crystal & system & theory & remark & result \\
\hline
a free-standing (-111) film of 6 cation layers cut from monoclinic (P21/c) HfO2 & with 2 H2O taken up on each face, doped with 2 N for O and 1 O vacancy per 44 Å² cell, dopants in the middle layers & PBEsol on r²SCAN+rVV10 geometries & not checked against measurements & ΔE$_{sol}$ (reactant NH$_{3}$, product H$_{2}$O) 2.988 eV per N \\
(0001)-oriented β-Si$_{3}$N$_{4}$ covered by OH and NH species at respective areal densities of 6.0 and 6.0 per nm² & etch step (*N)SiF3 + HF(g) + NH3(g) → *NH + NH3(g) + SiF4(g) (HF breaking the last Si-N back bond, with NH3 as the proton's relay; once the site has reacted with 2 HF), in-plane cell area of 1.50 nm² & transition-state theory on r²SCAN+rVV10 & this method missed its lab check on barriers; a higher saddle may lie on the way; a proton is already shared or passed in the adsorbed state; the adsorbed state has already changed a bond; the surface is metastable, as it has a lower form & log10 of the forward rate constant (s⁻¹) at 25 °C, starting from the adsorbed reactant -7.4; log10 of the forward rate constant (s⁻¹) at 250 °C, starting from the adsorbed reactant 1.2 \\
hydroxylated β-Ga$_{2}$O$_{3}$(010) surface with 5.8 terminal and 5.8 bridging OH groups per nm² & surface Ga atom (bonded to 5 O, and to Br of the adsorbate; 1.7 Å below the adsorbate-free surface's top heavy atom) beside reacted HBr (split into Br (on Ga) and H (on O)), coverage = 0.73/nm2 & PBEsol ΔSCF on r²SCAN+rVV10 geometries & its lab check passed, but had no case like this; its calibration, in a metal, may not carry over; other products may be lower & Ga 2p3/2 BE (vs. E$_{vac}$ of the adsorbate-free surface, one-point calibration to experiment) 1122.25 eV \\
bilayer of a-SiO$_{2}$ on top of a-InGaZnO$_{4}$ & interstitial O (charge -2; 1.8 Å into the amorphous InGaZnO4 from the interface; nearest its centre are O at 0.0 Å, Zn at 1.9 Å and Ga at 1.9 Å) in a stack & PBEsol on HSE06 geometries & atoms' shifts narrowly missed their lab check; one small model of the interface; includes a wider rearrangement of the stack & initial-state O 1s XPS shift produced by the defect at a single atomic site 2.9 Å from its center -0.49 eV; change in O 1s binding energy on introducing the defect (initial-state model, single atom, lower in value of 2 kinds of site 3.1 Å from the defect centre) -0.33 eV; defect-induced initial-state O 1s binding-energy shift for one atom 3.1 Å from the defect center (higher-valued of 2 site types at that distance) 1.16 eV; change in O 1s binding energy on introducing the defect (initial-state model, single atom, lower in value of 2 kinds of site 3.3 Å from the defect centre) -0.44 eV; defect-induced initial-state O 1s binding-energy shift for one atom 3.3 Å from the defect center (higher-valued of 2 site types at that distance) -0.28 eV; initial-state In 3d XPS shift produced by the defect at a single atomic site 3.3 Å from its center -0.06 eV \\
reaction Mo(N(CH3)2)2* → Mo(CH3NCH2)(N(CH3)2)* + H* on Mo/Si-terminated tetragonal MoSi2(110) & - & optB88-vdW//rev-vdW-DF2 & this method puts whole depositions too far uphill & ΔE$_{rxn}$ (species adsorbed separately) 0.08 eV \\
amorphous ternary oxide containing indium and gallium in a mole ratio of 1 to 2 & In atom (with a share of the trapped electrons; neighbours O at 2.10, 2.10 and 2.17 Å; nearest metal Ga at 2.50 Å; 4.76 Å from the defect) at interstitial H (charge -1; as a hydroxyl; nearest metals Ga at 2.3 Å, Ga at 2.4 Å, Ga at 2.6 Å, Ga at 3.0 Å and In at 3.3 Å) & HSE06 on r²SCAN geometries & such values missed their lab check, which had only other elements; a learned potential made the glass; metals trap two of the electrons, and in HSE06 such forms are almost never as stable as charge +1 & quadrupole coupling constant C_Q of ¹¹⁵In -438 MHz; quadrupolar asymmetry 0.61 \\
bare W(110) & band of the antisymmetric C-H stretch of CH3 bonded to C (2 modes per cell) at the reacting site after the step EtSH → SEt* + H* (EtSH dissociates at a bond to H), 1.1 nm² cell & r²SCAN+rVV10 & not checked against measurements; the product may have lower forms & out-of-plane IR intensity per cell 6.2 km/mol \\
clean hexagonal La$_{2}$O$_{3}$(0001) & B atom (in B2H6; bonded to 4 H, and to La of the surface) of reacted B2H6 (rearranged), coverage = 0.83/nm2 & r²SCAN on r²SCAN+rVV10 geometries & other products may be lower; a little less sure, as it converged slowly & q$_{Bader}$(B) with the core hole (hole charge included) -0.05 e; increase in the adsorbate's Bader electron population with the core hole (an overestimate of the charge transfer) 0.18 \\
a-InGaZnO$_{4}$ with 6.9 OH/nm² & reaction O-Hf(C5H5)(NMe2)2* + H2O → O-Hf(C5H5)(NMe2)(OH)* + HNMe2 (co-reactant's ligand exchange; following O-H* + HfCp(NMe2)3 → O-Hf(C5H5)(NMe2)2* + HNMe2; the grafted Hf is bonded to two O of the surface), surface supercell of 1.16 nm² & r²SCAN+rVV10 & one patch of a glass that a learned potential made; the saddle may be that of another motion & d(H–N) at the TS (bond formed) 2.49 angstrom; d(Hf–O) at the TS (bond formed) 2.32 angstrom; R(O-H) in the transition-state geometry, bond broken 0.97 angstrom; R(Ga-N) in the transition-state geometry, bond broken 1.90 angstrom; R(Hf-N) in the transition-state geometry, bond broken 3.54 angstrom; lower bound on ν$_{imag}$ at the transition state 218 cm-1 \\
non-crystalline In–Ga–Zn oxide with [In]:[Ga]:[Zn] = 2:3:1 & Ga atom (bonded to 4 O; 3.22 Å from the defect) at an O vacancy holding one H (charge +1; as H on metal; the missing O was bonded to 2 Ga and 1 Zn; nearest metals Ga at 1.7 Å, Zn at 2.2 Å, Ga at 2.2 Å, Zn at 2.8 Å and Ga at 3.2 Å) & r2SCAN meta-GGA & such values missed their lab check; a learned potential made the glass; includes a lasting rearrangement of the glass & ⁷¹Ga C_Q 14.9 MHz; quadrupolar asymmetry 0.76 \\
cyclo[C(CH$_{3}$)(SiH)CHCHCHCH](ads) → cyclo[C(CH$_{3}$)(Si)CHCHCHCH](ads) + H(ads) on Si-terminated ZrSi$_{2}$(021), axes ordered c < a < b & - & harmonic transition-state theory on rev-vdW-DF2 & this method missed its lab check on barriers & log10 of the rate constant of the forward reaction in s⁻¹ at 200 °C 11.6; log10 of the rate constant of the forward reaction in s⁻¹ at 300 °C 12.3; log10 of the rate constant of the forward reaction in s⁻¹ at 400 °C 12.7; log10 of the site-normalized backward rate constant in s⁻¹ at unit coverages, 300 °C 5.4 \\
a-HfAl$_{2}$O$_{5}$ & one Ar atom, at one cell's bottleneck, in a ring of 4 Al, 1 Hf and 5 O atoms, centred 1.84 Å from the nearest atom of the undisturbed glass, closest contact Ar to O 2.38 Å, at the transition state & r²SCAN+rVV10 & a learned potential made the glass & highest harmonic frequency of the guest (host atoms fixed) 370 cm-1; 2nd largest harmonic wavenumber of the guest species with the host immobilized 300 cm-1 \\
3C-SiC & K-for-Si substitution, defect charge +1, spin magnetic moment 2 μ$_{B}$ & r²SCAN + T-matrix & not checked against measurements; the defect's scattering is probably a little low; a charged defect's resonance can depend on the cell's size; leaves out scattering by the defect's spin or reorientation & lowest-lying phonon scattering resonance frequency, phase-shift derived, sharp or broad 4.7 THz \\
dissociation of adsorbed SiHCl$_{3}$ into adsorbed SiCl$_{3}$ and H on the Ta-covered, Si-terminated TaSi$_{2}$(10$\bar{1}$2) surface (17.7 Ta nm⁻²) & A = 1.53 nm² & harmonic transition-state theory on RPBE//rev-vdW-DF2 & an adsorbed state may be short-lived; it may split as it lands; the layer has a lower arrangement that the search missed; the surface itself rearranges; the path may rise further; only an estimate, as no saddle converged; may be too fast, as any rise to the separated fragments isn't counted & log10 of the rate constant of the forward reaction in s⁻¹ at 200 °C 8.4; log10 of the rate constant of the forward reaction in s⁻¹ at 300 °C 9.1; log10 of the rate constant of the forward reaction in s⁻¹ at 400 °C 9.6 \\
a regular Si-O bond near the interface of Si4O5N2 on Si(001) & 1.3 Å into the Si from interface 2, total charge 0, reaction: Si-O + H2 → Si-H + H-O & r2SCAN meta-GGA & one path at one site in one model; not checked against measurements & forward reaction barrier 1.15 eV; reverse activation energy 1.09 eV; reaction energy 0.06 eV \\
product complex of the gas-phase ligand exchange Ta((CH3)3CN)(N(CH3)2)3 + BCl3 → Ta((CH3)3CN)(N(CH3)2)2Cl + BCl2N(CH3)2 & singlet state & ωB97X-D3(BJ) & - & entropy minus the summed entropies of the isolated reactants, all at 1 bar and 298 K -224.2 J/(mol K); r(N–B) for the extra bond linking the two reactants 1.59 angstrom; MBO(N–B) for the additional bond between reactants 1 and 2 0.83; net Hirshfeld charge on the first reactant moiety 0.42 e \\